Calculated properties

compound & symmetry & case & method & remark & result \\
\hline
hexagonal silica & P6$_3$22, no. 182 & H replacing O (site 1 of 2), 1 out of 24 & GW (G0W0 from r²SCAN) & - & calculated gap between filled and empty levels 4.359 eV \\
tetragonal Rb$_2$CrF$_5$ & P4/mmm, no. 123 & neutral Cr vacancy, supercell size: 32 atoms & DD-r²SCANH & - & calculated gap between filled and empty levels 3.448 eV; net spin moment of the cell 2 μB; largest spin moment on one atom 1.804 μB \\
monoclinic VTaO$_4$ & P2/c, no. 13 & neutral vanadium-on-Ta antisite defect, supercell size: 24 atoms & HISS & - & calculated gap between filled and empty levels 2.353 eV; net spin moment of the cell 8 μB; largest spin moment on one atom 1.669 μB \\
tetragonal Pd$_3$AgS$_4$ & P4$_2$/m, no. 84 & - & LDA & - & calculated gap between filled and empty levels 0.000 eV \\
triclinic In$_5$AlAs$_4$Sb$_2$ & P1, no. 1 & neutral As vacancy (site 4 of 4), supercell size: 24 atoms & HSE06 & - & calculated gap between filled and empty levels 0.000 eV \\
Mo3InS3 & P63/m & - & r²SCAN & - & calculated gap between filled and empty levels 0.000 eV \\
Cd8SeTe7 & P3m1 & P substituting for Te (site 1 of 7), 1 in 21 & LDA & - & calculated gap between filled and empty levels 0.000 eV \\
orthorhombic WMo$_3$S$_4$Te$_4$ & Pmm2, no. 25 & neutral Mo vacancy (next to 2 S), supercell size: 24 atoms & HSE06 & - & calculated gap between filled and empty levels 0.000 eV \\
trigonal Ga$_3$Al$_3$P$_4$As$_2$ & P3m1, no. 156 & neutral P vacancy (site 1 of 4), supercell size: 48 atoms & HSE06 & - & calculated gap between filled and empty levels 0.000 eV \\
AgCuHgGeTe4 & I-4 & neutral Te-on-Ge antisite, 32-atom cell & LDA & - & calculated gap between filled and empty levels 0.000 eV \\
K2Cd3SnP4 & P1 & neutral Cu interstitial, 30-atom cell & HSE06 & - & calculated gap between filled and empty levels 0.000 eV \\
zinc blende boron arsenide & - & Ni replacing B, 1 out of 27 & r²SCAN & - & calculated gap between filled and empty levels 0.000 eV \\
CdZnTe2 & P3m1 & neutral Zn interstitial, 36-atom cell & PBEsol & - & calculated gap between filled and empty levels 0.036 eV \\
tetragonal germanium telluride & P4/m, no. 83 & Au replacing Ge (5-fold site), 1 out of 16 & HSE06 & - & calculated gap between filled and empty levels 0.000 eV \\
monoclinic In$_3$Ga$_3$P$_5$As & Pm, no. 6 & neutral P vacancy (site 3 of 5), supercell size: 24 atoms & v2-sregTM & - & calculated gap between filled and empty levels 0.000 eV \\
rhombohedral Be$_2$H$_4$BNO$_3$F$_2$ & R3, no. 146 & Sn replacing B, 1 out of 4 & DD-RSH-CAM & - & calculated gap between filled and empty levels 4.908 eV; net spin moment of the cell 1 μB; largest spin moment on one atom 0.155 μB \\
chalcopyrite copper gallium telluride & - & Pt replacing Ga, 1 out of 8 & PBEsol & - & calculated gap between filled and empty levels 0.000 eV \\
monoclinic CsGaS$_3$ & P2$_1$/c, no. 14 & neutral Ga self-interstitial, supercell size: 40 atoms & DSH & - & calculated gap between filled and empty levels 2.374 eV; net spin moment of the cell 1 μB; largest spin moment on one atom 0.285 μB \\
Cu$_2$SnCl$_6$ & - & Au replacing Cu in a sheet, 1 out of 8 & HSE12s & - & calculated gap between filled and empty levels 2.965 eV \\
triclinic CdSnSe$_2$ & P$\bar{1}$, no. 2 & neutral Cd vacancy (site 1 of 2), supercell size: 24 atoms & SCAN+rVV10 & - & calculated gap between filled and empty levels 0.000 eV \\
monoclinic In$_3$Ga$_5$P$_2$As$_6$ & Cm, no. 8 & Se replacing As (site 2 of 6), 1 out of 18 & LDA & - & calculated gap between filled and empty levels 0.000 eV \\
Ga4Te3S & P-3m1 & Cd substituting for Ga (site 2 of 4), 1 in 24 & r²SCAN+D3(BJ) & - & calculated gap between filled and empty levels 0.000 eV \\
chalcopyrite zinc germanium arsenide & - & Te replacing Ge, 1 out of 8 & optB88-vdW & - & calculated gap between filled and empty levels 0.000 eV \\
rhombohedral Y$_2$ScAlO$_6$ & R$\bar{3}$, no. 148 & Ti replacing Sc, 1 out of 4 & GW (G0W0 from HSE06) & - & calculated gap between filled and empty levels 3.649 eV \\
tetragonal Cu$_2$GaAlTe$_4$ & I$\bar{4}$2m, no. 121 & Cd replacing Cu, 1 out of 8 & LDA & - & calculated gap between filled and empty levels 0.000 eV \\
Ga4Al3N5P2 & Cm & Hg substituting for Ga (site 3 of 4), 1 in 8 & r²SCAN & - & calculated gap between filled and empty levels 0.000 eV \\
tetragonal MgHgSn$_2$As$_4$ & I$\bar{4}$, no. 82 & - & rVV10 & doubtful: the k-points may have missed a band edge, or a crossing of bands & calculated gap between filled and empty levels 0.029 eV \\
monoclinic TiSi$_3$O$_8$ & C2, no. 5 & neutral Si self-interstitial, supercell size: 24 atoms & Hartree-Fock & - & calculated gap between filled and empty levels 8.664 eV \\
Mg2PN3 & Cmc21 & Re substituting for Mg, 1 in 16 & PBEsol & - & calculated gap between filled and empty levels 0.507 eV \\
monoclinic HfTiGe$_2$O$_8$ & P2, no. 3 & Ga replacing Ge (site 1 of 2), 1 out of 8 & HSE06 & - & calculated gap between filled and empty levels 0.000 eV \\
rhombohedral Sr$_3$YRhO$_6$ & R$\bar{3}$c, no. 167 & Eu replacing Y, 1 out of 4 & HSE06 & - & calculated gap between filled and empty levels 2.636 eV; net spin moment of the cell 6 μB; largest spin moment on one atom 5.969 μB \\
monoclinic GeSi$_5$C$_5$Sn & P2, no. 3 & neutral Si vacancy (site 2 of 3), supercell size: 24 atoms & LDA & - & calculated gap between filled and empty levels 0.000 eV \\